Simulation summary

At the r2SCAN level, Li$_{2}$PtIn (F-43m) shows a ħω_ph at 50% of cumulative ρ(77 K) of 6.2 meV.